Computed values

Crystal	Functional	Ti-Br distance to the leaving ligand in the reactant [Å]	Total Wiberg-Mayer bond order to the leaving ligand	Relaxed force constant of the bond that breaks [N/m]	Bader charge on the leaving ligand in the reactant [e]	Electronic dissociation energy to unrelaxed fragments [kJ/mol]
the gas-phase reaction TiBr(OMe)3 → Ti(OMe)3 + Br	PBE0-D3(BJ)	2.396	0.85	176	-0.63	415